First-principles data

Calculations on AlMe2Cl adsorbed on hydroxylated monoclinic ZrO2(001), with 7.5 bridging OH per nm² (molecularly adsorbed at 0.93 per nm²) with r²SCAN+rVV10 yield a closest bonding distance of adsorbate Cl to surface Zr of 2.80 Å, a closest bonding distance of adsorbate Al to surface O of 1.82 Å, a largest change in Al-Cl bond length on adsorption of 0.151 Å and a largest change in Al-C bond length on adsorption of 0.042 Å.